Simulation summary

formula & space group & case & functional & result \\
\hline
YCo$_2$Ge$_2$ (yttrium cobalt germanide) & No. 139 & (100) facet, 5.9 Å film & PBE & DOS within ~0.2 eV of E$_F$ 0.893 states/eV per atom \\
B1 magnesium selenide & - & - & PET-MAD-S 1.6 (machine-learned potential) & average volume per atom 20.5 Å³ per atom \\